Computed values

According to TASK on r²SCAN+rVV10 geometries, a shorted capacitor of tetragonal (P4mm) PbTiO3 (001) between Al(001) electrodes (16 cation planes thick, ending in TiO2 below and PbO above, fcc Al strained to fit the film, abrupt single-domain model, polarized toward the top interface) (remark: the same calculation in HSE06 missed its lab check; carriers spilled into the film in r2SCAN+rVV10, so barriers and fields reflect a pinned band edge, not the interface) has an electron barrier (interface that the polarization points away from) of -0.21 eV, an electron barrier (interface that the polarization points toward) of 0.40 eV, a hole barrier (interface that the polarization points away from) of 2.78 eV and a hole barrier (interface that the polarization points toward) of 2.17 eV. According to RPBE on r²SCAN+rVV10 geometries, a short-circuited Mo(110)/wurtzite Al$_{0.67}$Sc$_{0.33}$N(0001)/Mo(110) capacitor (8 cation planes thick, ordered alloy with zigzag chains of the rarer cation, bcc Mo strained to fit the film, abrupt single-domain model, with Al in place of all the outermost cations at its top interface, polarized toward the top interface) (remark: the same calculation in HSE06 missed its lab check) has an electron barrier (interface that the polarization points away from) of 0.80 eV, an electron barrier (interface that the polarization points toward) of 1.19 eV, a hole barrier (interface that the polarization points away from) of 2.14 eV and a hole barrier (interface that the polarization points toward) of 1.74 eV.